At the PBEsol level, a neutral Ni vacancy (site 1 of 2) in RhFeNi2O6 (space group R3) (40-atom cell) (remark: doubtful) shows a net spin magnetization integrated over the cell of 4.069 μ_B and a maximum site-projected spin moment of 1.471 μ_B.

According to r2SCAN, Sb_{Te} (site 1 of 2) in CdZn₃S₂Te₂ (space group P3m1, trigonal) (1 of 8 replaced) (remark: doubtful: the moment doesn't fit the electron count, so bands are partly filled on this k-mesh) has a net spin magnetization integrated over the cell of 0.556 μ_B and a maximum site-projected spin moment of 0.124 μ_B.

According to r2SCAN, Au_{Sn} in RbSn₂Cl₅ (space group Fmmm, orthorhombic) (1 of 8 replaced) has a net spin magnetization integrated over the cell of 1.001 μ_B and a maximum site-projected spin moment of 0.227 μ_B.

According to PBEsol, As_{O} (site 3 of 3) in α-BaHfP₂O₈ (1 of 32 replaced) has a net spin magnetization integrated over the cell of 1 μ_B and a maximum site-projected spin moment of 0.342 μ_B.

At the revTPSS level, Ga_{Si} (site 1 of 2) in keatite (silicon dioxide) (1 of 12 replaced) shows a net spin magnetization integrated over the cell of 1 μ_B and a maximum site-projected spin moment of 0.138 μ_B.

At the HSE12s level, Zn_{Co} in L12-ordered CoPt₃ (1 of 8 replaced) (remark: doubtful) shows a net spin magnetization integrated over the cell of 25.65 μ_B.

According to PBEsol, Co substituting for Ge (site 1 of 2) in GeS2 (space group Fdd2) (1 in 12) has a net spin magnetization integrated over the cell of 1 μ_B and a maximum site-projected spin moment of 0.637 μ_B.

At the r²SCAN+rVV10 level, N_{S} (next to 2 Mo and 1 W) in a sheet of WMoS₂Se₂ (1 of 12 replaced) shows a net spin magnetization integrated over the cell of 1 μ_B and a maximum site-projected spin moment of 0.243 μ_B.

At the HISS level, Br_{Te} in NpTe (neptunium monotelluride) (space group Pm3̄m, cubic) (1 of 16 replaced) shows a net spin magnetization integrated over the cell of 78.25 μ_B and a maximum site-projected spin moment of 4.211 μ_B.

At the r²SCAN+D3(BJ) level, a substitutional vanadium impurity at the Nb site in Li₂NbO₃ (space group C2/m, monoclinic) (1 of 6 replaced) shows a net spin magnetization integrated over the cell of 2 μ_B and a maximum site-projected spin moment of 1.503 μ_B.

At the LDA level, Sn substituting for P (4-fold site) in LiP (space group P21/c) (1 in 32) (remark: doubtful) shows a net spin magnetization integrated over the cell of 0.008 μ_B and a maximum site-projected spin moment of 0.002 μ_B.

According to r2SCAN, a neutral H interstitial in InCrO3 (space group R-3) (40-atom cell) has a net spin magnetization integrated over the cell of 24.93 μ_B and a maximum site-projected spin moment of 3.140 μ_B.

According to r2SCAN, Bi_{Hg} (next to 1 S and 3 Se) in Cd₄Hg₂S₅Se (space group P3m1, trigonal) (1 of 6 replaced) (remark: doubtful: the moment doesn't fit the electron count, so bands are partly filled on this k-mesh) has a net spin magnetization integrated over the cell of 0.806 μ_B and a maximum site-projected spin moment of 0.047 μ_B.

According to BEEF-vdW, V_{N}⁰ (next to 3 Mg and 3 Mo) in MgZnMo₂N₄ (space group P3̄m1, trigonal) (32-atom supercell) has a net spin magnetization integrated over the cell of 0.918 μ_B and a maximum site-projected spin moment of 0.281 μ_B.

At the r2SCAN level, Pt substituting for Ti in TiRuO3 (space group P21/m) (1 in 8) shows a net spin magnetization integrated over the cell of 2 μ_B and a maximum site-projected spin moment of 0.835 μ_B.

According to r2SCAN, Zn substituting for B in beta-NaBH4 (space group P42/nmc) (1 in 8) has a net spin magnetization integrated over the cell of 1 μ_B and a maximum site-projected spin moment of 0.150 μ_B.

At the LDA level, Sn substituting for B (site 1 of 2) in MnB4O7 (space group Cmcm) (1 in 16) shows a net spin magnetization integrated over the cell of 19 μ_B and a maximum site-projected spin moment of 4.504 μ_B.

At the PBEsol+SOC level, Si_{Ti} in inverse perovskite Ti₃InN (1 of 24 replaced) (remark: doubtful: the moment doesn't fit the electron count, so bands are partly filled on this k-mesh) shows a net spin magnetization integrated over the cell of 3.117 μ_B, a maximum site-projected spin moment of 0.163 μ_B and a maximum absolute local orbital moment of 0.007 μ_B.

According to HSE12s, a neutral Se vacancy (site 3 of 4) in a sheet of WV3Se8 (36-atom cell) has a net spin magnetization integrated over the cell of 9.995 μ_B and a maximum site-projected spin moment of 1.576 μ_B.

According to PBEsol, Mn substituting for Li in LiNiSO4F (space group P-1) (1 in 4) (remark: doubtful: the moment doesn't fit the electron count, so bands are partly filled on this k-mesh) has a net spin magnetization integrated over the cell of 4.987 μ_B and a maximum site-projected spin moment of 4.182 μ_B.

According to r2SCAN, Bi_{Ti} in ilmenite-type nickel titanium oxide (1 of 8 replaced) (remark: not the ground state; doubtful) has a net spin magnetization integrated over the cell of 17 μ_B.

According to SOGGA, Ba_{Cs} in CsHF (space group C2/m, monoclinic) (1 of 8 replaced) (remark: doubtful) has a net spin magnetization integrated over the cell of 0.112 μ_B and a maximum site-projected spin moment of 0.001 μ_B.

According to PBEsol+U, Cu_{Al} in rhombohedral BiAlO₃ (space group R3c, rhombohedral) (1 of 8 replaced) has a net spin magnetization integrated over the cell of 2 μ_B and a maximum site-projected spin moment of 0.930 μ_B.

At the vdW-DF level, Cr_{Ag} in AgNCO (space group Cmcm, orthorhombic) (with 25% chromium) (remark: doubtful: the moment doesn't fit the electron count, so bands are partly filled on this k-mesh) shows a net spin magnetization integrated over the cell of 4.074 μ_B and a maximum site-projected spin moment of 3.643 μ_B.

According to PBEsol, Cr_{Te}⁰ (site 1 of 2) in CsCrTe₂ (space group R3m, rhombohedral) (28-atom supercell) has a net spin magnetization integrated over the cell of 29 μ_B and a maximum site-projected spin moment of 3.944 μ_B.

At the mTASK level, Te_{Se} in perovskite copper(II) selenite (space group Pnma, orthorhombic) (with 25% tellurium) shows a net spin magnetization integrated over the cell of 4 μ_B and a maximum site-projected spin moment of 0.687 μ_B.

According to MVS, Sr substituting for La in LaAl3O6 (space group C2/c) (1 in 4) has a net spin magnetization integrated over the cell of 1 μ_B and a maximum site-projected spin moment of 0.348 μ_B.

According to Hartree-Fock, N_{O} (site 2 of 2) in LaSi₂TaO₈ (space group I4̄, tetragonal) (1 of 32 replaced) has a net spin magnetization integrated over the cell of 1 μ_B and a maximum site-projected spin moment of 0.703 μ_B.

At the PBEsol level, In_{V} in ScVO₄ (scandium vanadate) (space group C2/c, monoclinic) (1 of 4 replaced) shows a net spin magnetization integrated over the cell of 2 μ_B and a maximum site-projected spin moment of 0.525 μ_B.

According to TASK, Ag_{Ge} (site 3 of 3) in triclinic CaGe₂O₅ (1 of 8 replaced) has a net spin magnetization integrated over the cell of 1 μ_B and a maximum site-projected spin moment of 0.630 μ_B.

According to HSE06, Cuᵢ⁰ in Ga₆AlPAs₆ (space group R3m, rhombohedral) (42-atom supercell) (remark: doubtful) has a net spin magnetization integrated over the cell of 0.500 μ_B and a maximum site-projected spin moment of 0.039 μ_B.

At the r2SCAN level, Y_{Zr} in AgFeZr₂F₁₁ (space group C2/m, monoclinic) (1 of 4 replaced) shows a net spin magnetization integrated over the cell of 9 μ_B and a maximum site-projected spin moment of 3.953 μ_B.